According to HSE, PtCo2PdGe2 (space group Amm2, No. 38) (pressurized to 1.5 GPa) has a DOS within ~0.4 eV of E_F of 0.272 states/eV per atom and a largest single-site spin moment (m_max) of 1.782 μB.
According to DFT-LDA, FeWP2 (space group P63/mmc) (remark: doubtful: the average over energy may be far from the value at the Fermi level itself, and can even change the other way) has a DOS within ~0.4 eV of E_F of 0.714 states/eV per atom.
According to TASK, FeAl2V (space group I4/mmm, No. 139) has a DOS within ~0.4 eV of E_F of 0.554 states/eV per atom, a degree of spin polarisation around E_F of -6.58 % and a largest single-site spin moment (m_max) of 2.480 μB.
According to OFR2, AlAs (space group I4/mmm, No. 139) has a DOS within ~0.4 eV of E_F of 0.341 states/eV per atom.